First-principles data

With r2SCAN ΔSCF on r2SCAN+rVV10 geometries, we obtain for a surface Cu atom (bonded to 9 Cu, and to B of the adsorbate; level with the adsorbate-free surface's top heavy atom; one of 2 alike) beside the adsorbed product of the step B2H6 → H* + B2H5* (B2H6 dissociates at its B-H bond) on bare Cu(111) surface (areal coverage of 1.14 per square nanometer) (remark: its lab check passed, but had no case like this; the product may have lower forms) a core-level Cu 2p3/2 binding energy (from the Fermi level, calibrated to one measured line) of 932.81 eV, a core-level Cu 2p3/2 binding-energy shift (relative to the substrate's own line) of 0.01 eV, an initial-state part of the Cu 2p3/2 shift (relative to the substrate's own line) of 0.04 eV and a final-state (screening) part of the Cu 2p3/2 shift (relative to the substrate's own line) of -0.03 eV.
Calculations on the (Sn_{Hf} + W_{Hf}) complex in monoclinic HfO₂ (charge -2, spin 1, about C1 symmetry, nucleus: O with 3 Hf at 2.08 to 2.35 Å and 1 W at 2.21 Å, 2.21 Å from the atom with the most spin) with r2SCAN on HSE06 geometries yield a quadrupole coupling eQVzz/h of ¹⁷O of -1.87 MHz and a net spin on the atom (in its Voronoi cell) of 0.047 electrons.
With DFT-r2SCAN, we obtain for the (Ga_{As} + Hᵢ) complex in AsGa (ground-state configuration in each charge state) (remark: the spin is unsure; one charge would lose its carrier to a band) a transition level above valence band (+1/0) of -0.04 eV, a pressure coefficient of the transition level's height above the valence band (+1/0) of -11 meV/GPa and a pressure coefficient of the transition level's depth below the conduction band (+1/0) of 122 meV/GPa.
Calculations on an adjacent Nb-on-Mo and C-on-S substitution pair in suspended monolayer 2H-MoS₂ with r2SCAN+rVV10 yield a most stable charge with Fermi level in mid gap of -1 e.
With PBEsol ΔSCF on r2SCAN+rVV10 geometries, we obtain for a Co atom (in C5H5Co; bonded to 5 C, and to 3 Co of the surface) of the adsorbed product of the step Co(C5H5)(CO)* → Co(C5H5)* + CO* (earlier: CoCp(CO)2 dissociates at its bond to CO) on bare Co(0001) surface (areal coverage of 1.19 per square nanometer) (remark: not checked against measurements; the product may have lower forms; about the mean of a spin-split line; less sure for a transition metal in a compound) a core-level Co 2p3/2 binding-energy shift (relative to Co bonded to 7 C in gaseous CoCp(CO)2, after adding the adsorbate-free surface's work function) of -3.05 eV.
With PBEsol on HSE06 geometries, we obtain for the (Zr_{Al} + V_{N}) complex in AlN (charge 0, spin 1, about Cs symmetry, nucleus: Al with 3 N at 1.89 to 1.92 Å, 2.84 Å from the atom with the most spin) (remark: the isotropic part lacks core polarization) an isotropic ²⁷Al hyperfine coupling a of 66.4 MHz and an axial ²⁷Al hyperfine coupling b (A∥ = a + 2b) of 6.63 MHz.
With DFT-r2SCAN, we obtain for an O atom (bonded to 4 Zn; 2.62 Å from the defect) at interstitial H (charge -1; as H on metal; nearest metals Zn at 1.6 Å, Zn at 1.7 Å, Zn at 2.0 Å, Zn at 2.6 Å and Zn at 3.4 Å) in amorphous oxide of In and Zn in the atomic ratio 1:3 (remark: such values missed their lab check; a learned potential made the glass; usually not the lowest form at this charge; the sign means little, as η is near 1) a quadrupole coupling C_Q of ¹⁷O of -2.12 MHz and a field-gradient asymmetry η of 0.94.
With r2SCAN+rVV10, we obtain for diffusion of the Si vacancy along the coincidence interface of tetragonal MoSi2(110) with two sheets of graphene (near-coincidence match of 4:13 surface cells, in-plane rotation 13.9°, misfit accommodated by straining graphene 2.1% and 1.8%) (remark: the same calculation in r2SCAN missed its lab check; an idealized interface) a segregation energy from the same defect in bulk MoSi2 (negative if bound) of -1.22 eV.
Calculations on N at the Σ5 (001) twist grain boundary in fcc Ir (one solute atom per 0.74 nm²) with DFT-PBEsol (remark: only its sign in r2SCAN was checked against measurements) yield a Rice-Wang change in the work of separation per solute atom (negative if embrittling) (solute at its most stable site on either fracture surface) of -1.55 eV.
With harmonic transition-state theory on r2SCAN+rVV10//rev-vdW-DF2, we obtain for the dissociation of adsorbed SiH₃Cl into adsorbed SiH₃ and Cl on the Si-terminated C54-TiSi₂(111) surface precovered with 4.4 CH₃CH(CH₃)O/nm² (in-plane cell area 1.36 nm²) (remark: the same calculation in rev-vdW-DF2 missed its lab check on clean surfaces' barriers; the surface itself rearranges; the layer rearranges into a lower form than its reference; an adsorbed state may be short-lived; the layer has a lower arrangement that the search missed; the saddle has no imaginary mode on a rigid slab; counts from the reactant's rearranged layer; the top may be too high, as its layer is in a higher form than the reactant's; the search may have missed a lower arrangement of the layer; further bonds break past the saddle) a log10 of the forward rate constant in s⁻¹ (200 °C) of 1.2, a log10 of the forward rate constant in s⁻¹ (300 °C) of 2.6 and a log10 of the forward rate constant in s⁻¹ (400 °C) of 3.7.
Calculations on an O atom (bonded to 1 In, 1 Ga and 1 Zn; 3.42 Å from the defect) at an O vacancy holding one H (charge -1; as H on metal; the missing O was bonded to 2 Ga and 1 Zn; nearest metals Ga at 1.5 Å, Ga at 1.7 Å, Zn at 2.3 Å, Ga at 3.2 Å and Ga at 3.3 Å) in a-InGaZnO (In:Ga:Zn = 1:3:2) with DFT-r2SCAN (remark: not checked against measurements; a learned potential made the glass; metals trap two of the electrons, and in HSE06 such forms are almost never as stable as charge +1; without the cell's charged background, about 0.2 eV higher per unit of positive charge; with the core hole its sign may differ) yield an initial-state O 1s binding-energy shift (relative to its element's mean in the defect-free film) of 0.04 eV and an initial-state O 1s binding-energy shift (relative to the same atom without the defect) of 0.02 eV.
With ωB97X-D3(BJ), we obtain for the pre-reaction complex of the gas-phase ligand exchange ZrH₂Cl₂ + SiH₄ → ZrH₃Cl + SiH₃Cl (total electron spin 0) an entropy at 298 K and 1 bar relative to the separated reactants of -143.6 J/(mol K), a Zr-Si distance (additional bond between the two reactants) of 2.82 Å, a Zr-Si Mayer bond order (additional bond between the two reactants) of 0.43, a Zr-H distance (additional bond between the two reactants) of 2.24 Å, a Zr-H Mayer bond order (additional bond between the two reactants) of 0.16 and a total Hirshfeld charge on the first reactant's atoms of -0.19 e.